Calculated properties

TaCu (Pmmn) was studied in HSE (remark: doubtful: it includes the strain energy of another functional's geometry), where its enthalpy of formation equals 0.11 eV atom⁻¹.
Within HSE, ScIrSn (F-43m) (remark: doubtful: it includes the strain energy of another functional's geometry) is found to have an enthalpy of formation of -0.82 eV atom⁻¹.
Within MS-PBEl, Cd3Ga4Mg4Zn (P-43m) is found to have an enthalpy of formation of -0.02 eV atom⁻¹.
Within HSE, AlNiRh2 (P4/mmm) is found to have an enthalpy of formation of -0.63 eV atom⁻¹.